Formula, Space group, System, Method, Electronic density of states near the Fermi level (within about 0.2 eV) [states/eV per atom]
MgLa2N2, I4/mmm, "(101) surface, 10.8 Å film", PBEsol, 0.510